Simulation summary

| Compound | Symmetry | Case | Functional | Remark | Result |
|---|---|---|---|---|---|
| Ca$_{2}$InPt$_{2}$ | Immm, no. 71 | element: H | r2SCAN | - | mean binding energy of H in the voids 0.39 eV per atom; swelling on filling with H 13.3 %; H atoms taken up per formula unit 4; energy above rivals once filled with H 12 meV per atom; volume that each H atom adds 3.8 Å³ |
| NbNi$_{4}$Ta | P4/mmm, no. 123 | element: H | r2SCAN | - | mean binding energy of H in the voids -0.04 eV per atom; swelling on filling with H 2.7 %; H atoms taken up per formula unit 1; energy above rivals once filled with H 81 meV per atom; size of the change of volume for each H atom added 2.1 Å³ |
| RhSiZr | Pnma, no. 62 | element: H | r2SCAN | - | mean binding energy of H in the voids 0.10 eV per atom; swelling on filling with H 2.6 %; energy above rivals once filled with H 1 meV per atom; size of the change of volume for each H atom added 1.2 Å³; mean binding energy of the H that fills it 0.10 eV |
| CaCu$_{2}$ | Imma, no. 74 | element: H | r2SCAN | - | mean binding energy of H in the voids 0.41 eV per atom; swelling on filling with H 12.9 %; H atoms taken up per formula unit 2; energy above rivals once filled with H 187 meV per atom |
| AcNRh | P4$_{2}$/mmc, no. 131 | element: H | r2SCAN | - | mean binding energy of H in the voids 0.34 eV per atom; swelling on filling with H 1.0 %; H atoms taken up per formula unit 0.5; energy above rivals once filled with H -66 meV per atom; volume that each H atom adds 1.2 Å³ |
| MgNi$_{4}$Pu | F$\bar{4}$3m, no. 216 | element: H | r2SCAN | - | mean binding energy of H in the voids 0.20 eV per atom; swelling on filling with H 26.4 %; H atoms taken up per formula unit 6; energy above rivals once filled with H 65 meV per atom; volume that each H atom adds 3.7 Å³ |
| HfMn2 | P63/mmc | element: H | r2SCAN | - | mean binding energy of H in the voids 0.21 eV per atom; swelling on filling with H 19.2 %; H atoms taken up per formula unit 3; energy above rivals once filled with H 76 meV per atom; size of the change of volume for each H atom added 3.0 Å³ |
| Gd$_{2}$MgPb$_{2}$ | P4/mbm, no. 127 | element: H | r2SCAN | - | mean binding energy of H in the voids 0.36 eV per atom; swelling on filling with H 0.3 %; H atoms taken up per formula unit 1; energy above rivals once filled with H 26 meV per atom; size of the change of volume for each H atom added 0.4 Å³ |
| C15 LaRh2 | Fd-3m | element: H | r2SCAN | - | mean binding energy of H in the voids 0.23 eV per atom; swelling on filling with H 23.2 %; H atoms taken up per formula unit 3; energy above rivals once filled with H 67 meV per atom; volume that each H atom adds 4.3 Å³ |
| AlCu$_{3}$ScTi | R3m, no. 160 | element: H | r2SCAN | - | mean binding energy of H in the voids 0.31 eV per atom; swelling on filling with H 5.3 %; H atoms taken up per formula unit 2; energy above rivals once filled with H 170 meV per atom; volume that each H atom adds 2.3 Å³ |
| CaYNi4 | F-43m | element: H | r2SCAN | - | mean binding energy of H in the voids 0.47 eV per atom; swelling on filling with H 27.8 %; H atoms taken up per formula unit 6; energy above rivals once filled with H 97 meV per atom; volume that each H atom adds 4.2 Å³ |
| TmPt3 | Pm-3m | element: H | r2SCAN | 4f levels left out | mean binding energy of H in the voids -0.07 eV per atom; swelling on filling with H 6.2 %; H atoms taken up per formula unit 1; energy above rivals once filled with H 13 meV per atom; volume that each H atom adds 4.1 Å³ |